orthorhombic Cd₂GeSe₄ (Ama2, #40) by PET-OMAD-S (machine-learned potential) -> GH 9.42 GPa, Hill Young's modulus EH 25.81 GPa, maximum zone-centre vibrational frequency of the computational cell 270.7 cm^-1, ΔE relative to the I4̄ configuration 95.18 meV atom⁻¹, Poisson's ratio (Hill) 0.370, longitudinal wave velocity of the polycrystalline aggregate 2.903 km s⁻¹
tetragonal Cu₃Nb₂ (I4/mmm, #139) by DFT (LDA) (remark: doubtful: it includes the strain energy of another functional's geometry) -> E_f 0.2 eV atom⁻¹
CaNaAuGeS4 (C2), -3% biaxial strain in the (010) plane by mBEEF -> CBM effective mass 0.59 m₀
tetragonal Pb₄S₃Se₂Sn (I4/mmm, #139), +1% [110] uniaxial strain by N12 -> E_strained − E_unstrained 0.886 meV atom⁻¹, axial stress under uniaxial loading (tensile positive) 1.164 GPa
Ni3Si (Fm-3m) by HISS -> volume 10 Å³ per atom
hexagonal InPtZr (P6̄2m, #189) by DFT (LDA) -> electronic density of states near the Fermi level (within about 0.2 eV) 0.327 states/eV per atom
cubic FeS₄Ti₂ (Fd3̄m, #227), pressure: 2 GPa by DFT-r2SCAN -> magnetization M 0.1 μ_B/atom
tetragonal GeO₄Si (I4₁md, #109), +3% biaxial strain parallel to (001) by DFT-PBEsol -> E_strained − E_unstrained 18.06 meV atom⁻¹, average in-plane stress (tensile positive) 10.26 GPa
orthorhombic CH₄N₂Se (Pmc2₁, #26), at the lattice parameters of CH₄N₂S by r²SCAN+D3(BJ) (remark: doubtful: a control may not isolate what it is meant to, or may not be quite as described) -> harmonic average of the effective mass of holes over crystal directions 0.913 m₀
tetragonal Cd₃Hg₂S₃Te₂ (I4̄m2, #119), +2.4% [001] uniaxial strain by DFT-r2SCAN -> calculated band gap Eg 0.2 eV
tetragonal H₂I₄KRb (I4, #79) by DFT-r2SCAN -> CBM effective mass 0.75 m₀
monoclinic AsSe₅Zr₄ (C2/m, #12), +2.4% biaxial strain parallel to (001), zero out-of-plane strain by DFT-HSE06 -> calculated band gap Eg 0.0 eV
tetragonal AsNb₉O₂₅ (P4/n, #85), +1.5% [110] uniaxial strain by DFT-HSE06 -> cell parameter along the c axis 3.797 Å, D_calc 4.599 g cm⁻³, avg. NN distance rNN 1.822 Å, minimum first-shell distance around Nb 1.767 Å, first-shell Nb bond distance (max.) 2.357 Å, ⟨ε⊥⟩ -0.347 %
Pb2TiBiSe6 (R-3) by DFT-HSE06 -> calculated band gap Eg 0.0 eV
Pb7STe6 (C2/m), +1% biaxial strain in the (001) plane by DFT-HSE06 -> calculated band gap Eg 1.1 eV
triclinic CN₂Nb₂W₂ (P1, #1) by r²SCAN+SOC (remark: doubtful: it includes the strain energy of another functional's geometry) -> ΔE relative to the Imm2 configuration -17.18 meV atom⁻¹